Calculated properties

According to r2SCAN, tetragonal MgNi₅Sb (P4/mmm) has a DOS at E_F of 0.62 per eV per atom.
At the r2SCAN level, Pt7InGe2 (I4/mmm) shows a DOS at E_F of 0.34 per eV per atom.
According to r2SCAN, hexagonal CsMo₃S₃ (P6₃/m) has a DOS at E_F of 0.008 per eV per atom.
At the r2SCAN+rVV10 level, tetragonal ordered AuIn₀.₅Ga₀.₅Te₂ (I4̄) shows a DOS at E_F of 0.003 per eV per atom.
At the r2SCAN level, Gd3Ni6Al2 (Im-3m) shows a DOS at E_F of 0.38 per eV per atom.
At the r2SCAN level, tetragonal Au₁₂CrCu₃ (P4/mmm) shows a DOS at E_F of 0.31 per eV per atom.
At the r2SCAN level, cubic Ga₇Zn (Fm3̄m) shows a DOS at E_F of 0.33 per eV per atom.
At the r2SCAN level, monoclinic Mn₃Ti (C2/m) shows a DOS at E_F of 0.60 per eV per atom.
According to r2SCAN, orthorhombic Ag₂Au₃Sn (Cmmm) has a DOS at E_F of 0.28 per eV per atom.
According to r2SCAN, orthorhombic Cu₅Pd₅Y₂ (Pmmm) has a DOS at E_F of 0.27 per eV per atom.
According to r2SCAN, orthorhombic In₂Si₂Zr₅ (Cmce) has a DOS at E_F of 0.54 per eV per atom.
According to r2SCAN+rVV10, rhombohedral PaRb₄Se₈Y₃ (R3̄m) has a DOS at E_F of 0.40 per eV per atom.
According to r2SCAN+rVV10, Ca2PdSi (R3m) has a DOS at E_F of 0.58 per eV per atom.
According to r2SCAN, tetragonal Au₂Mg₄Y (P4₂/mnm) has a DOS at E_F of 0.60 per eV per atom.
According to r2SCAN, tetragonal NbTa₂Ti (P4/mmm) has a DOS at E_F of 1.35 per eV per atom.
At the r2SCAN level, orthorhombic B₄ThW (Cmmm) shows a DOS at E_F of 0.33 per eV per atom.
At the r2SCAN level, tetragonal SbTa₄ (I4/m) shows a DOS at E_F of 0.64 per eV per atom.
At the r2SCAN level, tetragonal AsZnZr₄ (P4/mcc) shows a DOS at E_F of 0.76 per eV per atom.
At the r2SCAN level, YSc5As6 (C2/m) shows a DOS at E_F of 0.10 per eV per atom.
At the r2SCAN level, tetragonal Ca₂GePt₃Si₄ (P4̄m2) shows a DOS at E_F of 0.38 per eV per atom.
At the r2SCAN+rVV10 level, tetragonal AtS₈Ta₂ (I422) shows a DOS at E_F of 0.12 per eV per atom.
According to r2SCAN, orthorhombic CrCuMnS₄ (Imma) has a DOS at E_F of 0.19 per eV per atom.
According to r2SCAN, Mg5MnAu6 (Immm) has a DOS at E_F of 0.29 per eV per atom.
At the r2SCAN level, tetragonal La₇Ni₁₆ (I4̄2m) shows a DOS at E_F of 0.56 per eV per atom.
According to r2SCAN, tetragonal Ag₆ScSi₂ (P4/mmm) has a DOS at E_F of 0.34 per eV per atom.
At the r2SCAN level, hexagonal Au₃Mg₃Sr (P6₃/m) shows a DOS at E_F of 0.28 per eV per atom.
According to r2SCAN, monoclinic AlPd₆SiSr₂ (C2/m) has a DOS at E_F of 0.32 per eV per atom.
According to r2SCAN, LiY4Ru3 (P4/mmm) has a DOS at E_F of 0.40 per eV per atom.
According to r2SCAN, orthorhombic Pd₂YZn₅ (Immm) has a DOS at E_F of 0.37 per eV per atom.
At the r2SCAN+rVV10 level, K2MgU2Se6 (C2/m) shows a DOS at E_F of 0.24 per eV per atom.
According to r2SCAN+U, monoclinic Cr₄La₃O₁₂Sr (Cm) has a DOS at E_F of 0.22 per eV per atom.
According to r2SCAN, CoPt3 (Pmmm) has a DOS at E_F of 0.87 per eV per atom.